Simulation summary

formula	symmetry	system	functional	result
La4N2Se3	Pnnm	(100) surface, 7.2 Å film	HSEsol	calculated direct band gap 2.189 eV
ZnGa2S4	-	Al substituting for Zn in a sheet, 1 in 4	r2SCAN+D4	WF 3.48 eV